When one impact of a neutral 25 eV Ar atom on Si(100)-(2×1):Br with one Br per dimer Si atom (incident along the normal, aimed at a point 0.1 Å from the highest Si atom, on a line that passes 0.77 Å from Br 2.1 Å above the top and 0.10 Å from Si at the top, slab at 0 K, at the moment of the greatest force on the projectile) is calculated with RPBE on r²SCAN geometries (remark: not checked against measurements; one trajectory, not a mean), the potential energy relative to the slab at rest and the projectile at infinity is 14.67 eV.
We ran r²SCAN+rVV10 on r²SCAN geometries on one impact of a neutral 4 eV Xe atom on bare Pt(111) (incident at 45° from the normal, on a line that passes 1.30 Å from Pt at the top and 0.93 Å from Pt at the top, slab at 0 K, at the moment of the greatest force on the projectile) (remark: not checked against measurements; one trajectory, not a mean) and found that its potential energy relative to the slab at rest and the projectile at infinity is 1.40 eV.